Simulation summary

When MoCoCu2 (P4mm) is calculated with MACE-MPA-0 (machine-learned potential), the formation energy is 0.1 eV/atom.
We ran DFT (PBEsol) on ordered Cd0.5Hg0.5S (P3m1) (remark: without LO-TO splitting) and found that its highest zone-center phonon frequency is 291 cm-1.
We ran Stillinger-Weber (force field) on Hg3STe2 (I-4m2) and found that its volume is 31 Å³/atom.
We ran r2SCAN meta-GGA on Al (Fm-3m) (under an applied pressure of 20 GPa) and found that its phonon-limited resistivity at 300 K is 1 μΩ cm. In the lab, Al (Fm-3m) at ambient pressure shows a resistivity of 2.65 μΩ cm (293 K).